{"compound": "(101)-oriented SnAlZn2Rh4 surface", "space_group": "P4/mmm, No. 123", "system": "outermost layer a half-occupied layer of Zn, subsurface 2 Rh", "method": "r2SCAN", "work function φ [eV]": 4.42}
{"compound": "(11-21)-oriented CrTiP surface", "space_group": "P-62m, No. 189", "system": "outermost layer CrP, subsurface Ti", "method": "r2SCAN", "work function φ [eV]": 4.21}
{"compound": "(001)-oriented Pt2PdCaO6 surface", "space_group": "Cmmm, No. 65", "system": "outermost layer a half-occupied layer of Pt2O2, subsurface CaPdO4", "method": "r2SCAN", "work function φ [eV]": 6.17}
{"compound": "(110)-oriented cubic dizirconium carbide surface", "system": "outermost layer Zr, subsurface C", "method": "r2SCAN", "work function φ [eV]": 2.82}